La2Ni3Si6 in Cmmm / DFT-r2SCAN / volume-normalized absorption cross section of a small nanosphere in water (400–700 nm) 14 μm²/μm³ / volume-normalized absorption cross section of a small nanosphere in water (700–1350 nm) 6.1 μm²/μm³
Ba$_3$RhC$_4$ in C2/m / DFT-r2SCAN / volume-normalized absorption cross section of a small nanosphere in water (400–700 nm) 20 μm²/μm³ / volume-normalized absorption cross section of a small nanosphere in water (700–1350 nm) 5.3 μm²/μm³
CsCl-type CaPd / DFT-r2SCAN / volume-normalized absorption cross section of a small nanosphere in water (400–700 nm) 39 μm²/μm³ / volume-normalized absorption cross section of a small nanosphere in water (700–1350 nm) 3.6 μm²/μm³
Nb$_2$AlB$_6$ in P6/mmm / DFT-r2SCAN / volume-normalized absorption cross section of a small nanosphere in water (400–700 nm) 14 μm²/μm³ / volume-normalized absorption cross section of a small nanosphere in water (700–1350 nm) 5.0 μm²/μm³
Ru$_5$PtAl$_6$ in Immm / DFT-r2SCAN / volume-normalized absorption cross section of a small nanosphere in water (400–700 nm) 19 μm²/μm³ / volume-normalized absorption cross section of a small nanosphere in water (700–1350 nm) 11 μm²/μm³
TiPd2CuAu in P21/m / DFT-r2SCAN / volume-normalized absorption cross section of a small nanosphere in water (400–700 nm) 9.1 μm²/μm³ / volume-normalized absorption cross section of a small nanosphere in water (700–1350 nm) 3.7 μm²/μm³
CaY$_3$Au$_2$ in Pmc2$_1$ / DFT-r2SCAN / volume-normalized absorption cross section of a small nanosphere in water (400–700 nm) 23 μm²/μm³ / volume-normalized absorption cross section of a small nanosphere in water (700–1350 nm) 7.5 μm²/μm³
ZrPtAu in I4mm / DFT-r2SCAN / volume-normalized absorption cross section of a small nanosphere in water (400–700 nm) 8.9 μm²/μm³ / volume-normalized absorption cross section of a small nanosphere in water (700–1350 nm) 4.8 μm²/μm³